uncovered TiN(100) compared with amorphous SiO2 having an OH density of 4.1 nm⁻², initial uptake of RuO4 after the inhibitor trimethoxy(phenyl)silane (100 Pa; a full layer wherever it stays), P_prec = 10 Pa by transition-state theory on rev-vdW-DF2//r2SCAN+rVV10 (no better than guessing on published processes) (remark: this method missed its lab check on sticking probabilities; first steps on ideal surfaces, not a film's selectivity; one patch of a glass that a learned potential made; the limits are for a further step that takes 1 s or no time; the slab has a lower form; this approach missed its lab check on selectivity; uptake on TiN(100) may be too high) => lower limit of log10 of the uptake rate on TiN(100) over that on SiO2 (150 °C) 12.2, lower limit of log10 of the uptake rate on TiN(100) over that on SiO2 (250 °C) 10.7, lower limit of log10 of the uptake rate on TiN(100) over that on SiO2 (350 °C) 9.6, upper limit of log10 of the uptake rate on TiN(100) over that on SiO2 (150 °C) 24.7, upper limit of log10 of the uptake rate on TiN(100) over that on SiO2 (250 °C) 23.1, upper limit of log10 of the uptake rate on TiN(100) over that on SiO2 (350 °C) 21.9